SiO$_{2}$(101) (α-cristobalite, 4.9 single silanols/nm²), band of the symmetric C-H stretch of CH2 bonded to C and N (mixed with the symmetric C-H stretch of CH3 bonded to C; one mode per cell) at the reacting site after the step O-H* + SiMe3(NEt2) → O-SiMe2(NEt2)* + CH4, 1.6 nm² cell
functional: rev-vdW-DF2
remark: such values missed their lab check in r2SCAN+rVV10; the product may have lower forms
harmonic frequency: 2951 1/cm

o-HfO$_{2}$ (Pca2$_{1}$), carbon-magnesium pair (CO–MgHf), charge +2, at a 3-fold site of O, C1 symmetry, local vibrational mode: the 3rd highest of 3
functional: HSE06 at r²SCAN's lattice
remark: its lab check passed, but had no case like this; may lie within the host's longitudinal optical band
harmonic vibrational frequency: 820 1/cm

amorphous InGaZnO$_{4}$ with 6.9 OH/nm², band of the O-H stretch of OH bonded to Ga (one mode per cell) at the reacting site before the step O-H* + MoO2Cl2 → O-MoO2Cl* + HCl, 1.2 nm² cell
functional: DFT-PBEsol
remark: such values missed their lab check in r2SCAN+rVV10; one small patch, and a learned potential made the glass
harmonic frequency: 3717 1/cm

bixbyite In$_{2}$O$_{3}$, nitrogen-silicon pair (NO–SiIn), charge +4, C1 symmetry, local vibrational mode: the 6th highest of 6 found about its light atoms
functional: DFT (r2SCAN)
remark: its lab check passed, but had no case like this; the defect has a further local mode, which wasn't calculated; may lie within the host's longitudinal optical band
harmonic vibrational frequency: 665 1/cm
harmonic frequency with the defect's ²⁸Si replaced by ³⁰Si: 661 1/cm
harmonic vibrational frequency with the defect's ¹⁴N replaced by ¹⁵N: 659 1/cm
harmonic frequency ω with an O atom 1.49 Å away from the defect's N labeled as ¹⁸O instead of ¹⁶O: 658 1/cm

2×1-reconstructed (100) face of silicon with each row consisting of identically oriented OH–Si–Si–H dimers, band of the Si-O stretch of OH bonded to Hf and Si (one mode per cell) at the reacting site before the step O-H* + O-HfCl3* → (O)2HfCl2* + HCl (earlier: HfCl4 binds at O-H and loses Cl as HCl), 1.2 nm² cell
functional: r²SCAN+rVV10
harmonic frequency: 723 1/cm
harmonic vibrational frequency upon H-to-D isotopic substitution: 701 1/cm

β-Si3N4(0001) with 6.0 NH2 and 6.0 NH per nm², band of the wag of NH2 bonded to Hf and Si (the 3rd highest in wavenumber of 3 such; one mode per cell) at the reacting site after the step N-HfCl3* + N2H4 → N-HfCl2(NHNH2)* + HCl (earlier: HfCl4 binds at N-H and loses Cl as HCl), 1.5 nm² cell
functional: rev-vdW-DF2
remark: such values missed their lab check in r2SCAN+rVV10; the product may have lower forms; less sure, as it couples to atoms that were held
harmonic frequency: 736 1/cm